| Crystal | System | Theory | Remark | Result |
|---|---|---|---|---|
| non-crystalline InGaZnO4 | In atom (bonded to 5 O; 3.91 Å from the defect) at interstitial H (charge -1; as H on metal; nearest metals Zn at 1.8 Å, In at 2.0 Å, Ga at 2.8 Å, Ga at 3.1 Å and In at 3.2 Å) | HSE06 on r2SCAN geometries | such values missed their lab check, which had only other elements; a learned potential made the glass; usually not the lowest form at this charge | quadrupole coupling C_Q of ¹¹⁵In -187 MHz |
| non-crystalline In2O3 | In atom (bonded to 5 O; to 6 O without the defect; 2.85 Å from the defect) at an O vacancy holding two H (charge +2; as one H on metal and a hydroxyl; the missing O was bonded to 4 In; nearest metals In at 2.1 Å, In at 2.5 Å, In at 2.8 Å, In at 2.9 Å and In at 3.5 Å) | DFT (r2SCAN) | such values missed their lab check, which had only other elements; a learned potential made the glass | quadrupole coupling C_Q of ¹¹⁵In 183 MHz; field-gradient asymmetry η 0.53 |
| amorphous oxide with a metal composition of In:Ga:Zn = 2:1:1 | In atom (bonded to 6 O; to 5 O without the defect; 2.75 Å from the defect) at interstitial H (charge +1; as a hydroxyl; nearest metals In at 2.6 Å, In at 2.8 Å, In at 2.8 Å, In at 3.0 Å and Ga at 3.1 Å) | DFT (r2SCAN) | such values missed their lab check, which had only other elements; a learned potential made the glass; the sign means little, as η is near 1 | quadrupole coupling C_Q of ¹¹⁵In 308 MHz; field-gradient asymmetry η 0.96 |
| amorphous oxide with a metal composition of In:Ga:Zn = 4:2:3 | In atom (bonded to 6 O at 2.10 to 2.46 Å), quenched, defect-free, sample ID 2 | DFT (r2SCAN) | such values missed their lab check, which had only other elements; a learned potential made the glass | quadrupole coupling C_Q of ¹¹⁵In -206 MHz; field-gradient asymmetry η 0.64 |